{"compound": "nickel monosilicide", "space_group": "Pnma", "system": "one excess S atom, on a Ni site, having kicked out the Ni atom", "method": "PBEsol", "remark": "not checked against measurements; a host atom left its site as it relaxed", "formation energy above that of the most favorable S site, at the Ni-rich extreme where the formation energy of a native defect falls to zero [eV]": 3.40, "formation energy above that of the most favorable S site, at the Si-rich extreme where the formation energy of a native defect falls to zero [eV]": 1.84, "E_f − E_f,min for S sites at mid-range chemical potentials [eV]": 2.36}